CuAgB2S4 (space group I-4) by hybrid DFT (HSE06) (remark: doubtful: it includes the strain energy of another functional's geometry) → mixing enthalpy with respect to I-42d CuBS₂ and I-42d AgBS₂ 27.06 meV per atom